* the (11-22)[1-100] symmetric tilt grain boundary in hcp Re: PBEsol + spin-orbit coupling + Landauer transport (remark: the same calculation in r2SCAN missed its lab check) RA product 0.997 fΩ m², electron reflection coefficient R (mean) 49.3 %, Landauer G/A 0.4945 ×10¹⁵ S/m²
* gaseous InMe2(OtBu)⁺, doublet, cation of: (tert-butoxo)dimethylindium: ωB97X-D3(BJ) energy of zero-point vibrations 5.348 eV
* low-density non-crystalline InGaZnO₄ (mass density 4.75 g/cm³), O atom (bonded to 1 In and 2 Ga; 2.87 Å from the defect) at an O vacancy holding one H (charge +1; as H on metal; the missing O was bonded to 2 In and 1 Ga; nearest metals Ga at 1.9 Å, In at 2.1 Å, In at 2.5 Å, Ga at 3.3 Å and In at 3.7 Å): LAK on r²SCAN geometries (remark: such values missed their lab check; a learned potential made the glass) ¹⁷O NMR quadrupolar coupling parameter C_Q 5.11 MHz
* a regular In-O bond near the interface of amorphous Al2O3 on bixbyite In2O3(001), 0.6 Å into the bixbyite In2O3 from interface 2, total charge 0, reaction: In-O + H2 → In-H + H-O: r²SCAN+rVV10 (remark: one path at one site in one model; not checked against measurements) ETS − EIS 1.37 eV
* (101) surface of α-cristobalite SiO₂ with a single-silanol density of 4.9 nm⁻², surface O atom (bonded to H and Si, and to Hf of the adsorbate; level with the adsorbate-free surface's top heavy atom) beside the adsorbed product of the step Hf-O-H* + Sn(NMe2)4 → Hf-O-Sn(NMe2)3* + HNMe2 (earlier: HfCl4 binds at O-H and loses Cl as HCl, then H2O replaces the grafted group's Cl with OH, releasing HCl (three times)), surface concentration Γ = 0.61 nm⁻²: r²SCAN on r²SCAN+rVV10 geometries (remark: the product may have lower forms) O Bader charge (ground state) -1.50 e, net Bader charge of the core-ionized oxygen atom, core-hole charge included -0.90 e
* baddeleyite-type hafnia, Ti interstitial defect (Tiᵢ), charge -1, spin 1/2, about C1 symmetry, nucleus: Hf with 7 O at 2.03 to 2.25 Å, 5.15 Å from the atom with the most spin: r²SCAN on HSE06 geometries Voronoi atomic spin population ρ 0.009 electrons
* W-doped Al(111) (one substitutional dopant, site 4.7 Å below the surface): RPBE on rescaled rev-vdW-DF2 geometries (remark: the same calculation in rev-vdW-DF2 missed its lab check on pure metals) substitutional energy of W at the Al site (μ_W and μ_Al from the pure solids) -0.36 eV
* an isolated pair of neutral Li and I atoms, lowest electronic state found, relative to the separate atoms: scalar-relativistic CCSD(T) (remark: not checked against measurements) E_int at R = 0.1 Å 10568.1 eV, E_int at R = 0.15 Å 5347.8 eV, E_int at R = 0.2 Å 3179.7 eV, E_int at R = 0.25 Å 2022.6 eV, E_int at R = 0.3 Å 1342.2 eV, E_int at R = 0.35 Å 929.9 eV
* the aqueous conversion of [Ce(NH3)(OH)(H2O)6]²⁺ (distorted square antiprismatic, doublet) to [Ce(NH3)(OH)(H2O)5]²⁺ (pentagonal bipyramidal, doublet), balanced by liquid water: LC-ωPBE-D3(BJ)/SMD//B3LYP-D4 with no outer waters (remark: not checked against measurements) standard ΔG at 25 °C -2.4 kJ mol⁻¹
* monoclinic zirconium dioxide [P2₁/c, no. 14], Zr-site Co (CoZr), net magnetization 4 μB (q = -1), 3 μB (q = -2): r²SCAN + one-dimensional multiphonon theory with HSE06 coupling (remark: the host also self-traps holes; from an extrapolated curve; other routes probably dominate; depends on where the coupling is taken; such values missed their lab check badly, and real capture can be far faster) direct nonradiative multiphonon hole capture cross section at T = 300 K, initial charge state -2 3.4e-16 cm²
* pristine Mo(110), Mo atom (in Cl3Mo; bonded to 3 Cl, and to 3 Mo of the surface) of the adsorbed product of the step MoCl4* → MoCl3* + Cl* (earlier: MoCl5 dissociates at its bond to Cl), surface concentration Γ = 0.89 nm⁻²: r²SCAN+rVV10 (remark: the product may have lower forms) distance from Mo to its nearest bonded Cl neighbour 2.46 angstrom, distance from Mo to its farthest bonded Cl neighbor 2.58 angstrom, shortest bond length Mo-Mo (to the surface) 2.40 Å, longest bond length Mo-Mo (to the surface) 2.72 Å, height z (z = 0 at the top heavy atom of the adsorbate-free surface) 1.9 angstrom
* gas-phase dissociation Fe(allyl)2 → Fe(allyl) + allyl: B2GP-PLYP-D3(BJ)//ωB97X-D3(BJ) (remark: not checked against measurements; a ground state's spin is unsure) BDE(0 K) 3.45 eV
* OH-terminated amorphous Al₂O₃ (7.2 OH nm⁻²), reaction InMe3 → InMe2* + Me* (InMe3 = trimethylindium), cell footprint 1.11 nm², gas pressure set to 10 Pa: transition-state theory on HSE06-D3(BJ)//r²SCAN+rVV10 (remark: r2SCAN+rVV10 missed its lab check on sticking probabilities; includes a surface proton's move; one patch of a glass that a learned potential made; the slab has a lower form; with estimated vibrations) log k (base 10, k in s⁻¹) for the surface reaction from the adsorbed state at 250 °C 8.0
* single gas-phase pair of neutral Ba and Hg atoms, zero of energy at infinitely separated atoms, lowest electronic state obtained: scalar-relativistic r²SCAN (remark: not checked against measurements) E_int at R = 0.4 Å 9312.6 eV, E_int at R = 0.45 Å 6532.5 eV, E_int at R = 0.5 Å 4740.2 eV, E_int at R = 0.6 Å 2639.4 eV, E_int at R = 0.7 Å 1528.2 eV, E_int at R = 0.8 Å 931.8 eV
* cubic yttria, Y-site Si (SiY), ground-state structure at each charge state q: r²SCAN (remark: the supercell may bias an open shell's anisotropy; not checked against measurements) lowest principal value of the force dipole tensor at defect charge q = +2, Fermi level at the top of the valence band (positive when it dilates the crystal) -13.2 eV, intermediate principal double-force moment of the defect (elastic dipole, positive = expansive), charge +2, Fermi level at the top of the valence band -9.1 eV, largest principal value of the elastic dipole tensor in charge state +2 with the Fermi level at the VBM (positive for lattice expansion) -6.3 eV
* loss of one H atom from adsorbed CH₃CHC to the surface, forming CH₂CHC* and H*, on Si-terminated TaSi₂(101̄2): harmonic transition-state theory on r²SCAN+rVV10//rev-vdW-DF2 (remark: the same calculation in rev-vdW-DF2 missed its lab check on barriers) log10 of the rate constant of the forward reaction in s⁻¹ at 200 °C 3.7, log10 of the rate constant of the forward reaction in s⁻¹ at 300 °C 5.3, log10 of the rate constant of the forward reaction in s⁻¹ at 400 °C 6.4